First-principles data

MgOs2O6 (No. 149)
functional: r²SCAN
formation energy per atom: -1.53 eV per atom